Crystal; Case; Theory; O-Ga distance at the transition state (a bond that the reaction forms) [Å]; H-F distance at the transition state (a bond that the reaction forms) [Å]; H-O distance at the transition state (a bond that the reaction breaks) [Å]; F-Ga distance at the transition state (a bond that the reaction breaks) [Å]; Lower bound on the transition state's imaginary frequency [cm-1]
5-coordinated surface site of GaF3 (01-12); ligand transfer F* + HCOOH → HCOO* + HF, which hands HCOO to a top Ga atom (originally bonded to 5 F), 2.01 nm² slab cell; r2SCAN+rVV10; 1.90; 1.01; 1.38; 2.12; 167